OFR2 gives orthorhombic Ta2CoIrGe2 [Pmc21] (remark: doubtful: it includes the strain energy of another functional's geometry) a ΔE_mix vs. Pnma TaCoGe and Pnma TaIrGe of -1.844 meV/atom.